Simulation summary

1. ZrGe₂SiO₈ in Imm2, No. 44: AM05 calculated band gap 2.46 eV